## Sn8Sb4Br3Cl (space group R-3m)
LDA results
mixing energy relative to Sn2SbCl and Sn2SbBr in the R-3m structure: 2.658 meV atom⁻¹